{"formula": "PtAu4", "sg": "I4/m, tetragonal", "case": "neutral gold on the platinum site, 30-atom cell", "xc": "DFT (r2SCAN)", "mean outward shift of the defect site's first shell of neighbours [Å]": 0.019, "largest shift of a host atom [Å]": 0.031}
{"formula": "La2BiO5", "sg": "C2", "case": "neutral La vacancy (site 3 of 4), 32-atom cell", "xc": "r2SCAN+D3(BJ)-ATM", "net spin moment of the cell [μB]": 1, "largest spin moment on one atom [μB]": 0.515}